Simulation summary

crystal & system & functional & remark & reverse activation barrier from the separately adsorbed products [eV] \\
\hline
dissociation of adsorbed SiH$_{3}$CH$_{3}$ into adsorbed CH$_{3}$ and SiH$_{3}$ on the Si-terminated (111) surface of C54 TiSi$_{2}$ carrying 4.4 CH$_{3}$CH(CH$_{3}$)O per nm² & 1.36 nm² cell & optB88-vdW//rev-vdW-DF2 & the same calculation in rev-vdW-DF2 missed its lab check on clean surfaces' barriers; the surface itself rearranges; the layer rearranges into a higher form than its reference, and a lower one may exist; an adsorbed state may be short-lived; the layer has a lower arrangement that the search missed; counts from the reactant's rearranged layer; the top may be too high, as its layer is in a higher form than the reactant's; the search may have missed a lower arrangement of the layer & 1.03 \\